First-principles data

4H-SiC (P63mc), Sc on Si's site next to Sc on Si's site, on the quasi-cubic site of Si and the quasi-cubic site of Si, net spin 0 μB at charge 0 and 1 μB at charge -1, in a metastable form at charge -1 by DFT-HSE06 (remark: the spin is unsure; may be a broken-symmetry spin state; such energies were too low in their lab check) → Eem^vert (e⁻ capture, initial q = 0) 2.19 eV, vertical optical transition energy for electron ionization at q = -1 2.97 eV, vertical emission energy for radiative capture of a hole by the defect in charge state -1 0.17 eV, vertical photoionization energy for hole emission from charge state 0 0.95 eV
beta-gallium oxide, V_{Ga}–Mg_{Ga} pair, Ga sites with 4 O ligands, mean bond length 1.84 Å, and 6 O ligands, mean bond length 2.00 Å, net spin moment 2 μB when the charge is -2 and 1 μB when it is -3, metastable geometry at charge -3 by DD-r2SCAN (remark: the pair isn't bound at some charges; the host also self-traps holes; its two charges lie on unlike sites; such values missed their lab check) → vertical emission energy for radiative capture of a hole by the defect in charge state -3 2.13 eV, vertical photoionization energy for hole emission from charge state -2 4.86 eV
cubic yttrium oxide, Bi_{Y}, Y site surrounded by 6 O atoms averaging 2.28 Å away, m_tot(q = -3) = 1 μB, m_tot(q = -4) = 0 μB by HISS (remark: one charge is never the lowest (negative U); it has rearranged away from the named sites; the same atoms are lower as another defect; the host also self-traps holes; such values missed their lab check) → vertical emission energy for radiative capture of a hole by the defect in charge state -4 4.78 eV
2H-aluminum nitride, H_{i}–B_{Al} pair, net magnetization 0 μB (q = +1), 1 μB (q = 0) by DD-r2SCAN (remark: one charge is never the lowest (negative U); such values missed their lab check) → Eem^vert (e⁻ capture, initial q = +1) 0.90 eV, vertical optical transition energy for electron ionization at q = 0 3.19 eV, vertical emission energy for radiative capture of a hole by the defect in charge state 0 3.46 eV, vertical photoionization energy for hole emission from charge state +1 5.75 eV
HZO (#7), V_{O}–Si_{Hf} pair, O site, CN = 2 Hf + 1 Zr, ⟨d⟩ = 2.11 Å, M = 1 μB (q = -1) and 0 μB (q = -2) by DD-r2SCAN (remark: it has rearranged away from the named sites; a lower electronic state was found; the host also self-traps holes; such values missed their lab check) → vertical emission energy for radiative capture of a hole by the defect in charge state -2 4.26 eV, vertical photoionization energy for hole emission from charge state -1 6.23 eV
monoclinic HfO2 (P21/c), interstitial W, net spin 1 μB at charge +1 and 0 μB at charge 0 by DD-r2SCAN (remark: the spin is unsure; the host also self-traps holes; such values missed their lab check) → vertical emission energy for radiative capture of a hole by the defect in charge state 0 4.13 eV, vertical photoionization energy for hole emission from charge state +1 5.88 eV
monoclinic zirconia, C_{O}, 3-coordinate O site, mean O–Zr bond length 2.09 Å, spin-only moments 1 μB (charge +5) and 0 μB (charge +4), charge +5 in a higher-lying local minimum by DD-r2SCAN (remark: it has rearranged away from the named sites; one charge is never the lowest (negative U); such values missed their lab check) → Eem^vert (e⁻ capture, initial q = +5) 2.42 eV